Computed values

Within r²SCAN molecular dynamics, one impact of a neutral 50 eV Ar atom on clean Ge(100)-p(2×2) with buckled dimers (arriving at 90° to the surface plane, directed at a point 0.1 Å from the highest germanium atom, line of approach 0.10 Å from top Ge and 1.87 Å from Ge 1.6 Å down from the top, target at 0 K, as the force on the impinging particle reaches its maximum) (remark: one trajectory, not a mean) is found to have a force experienced by the projectile of 124.9 eV/Å, a projectile–nearest Ge distance of 1.31 Å and a projectile's kinetic energy of 3.73 eV.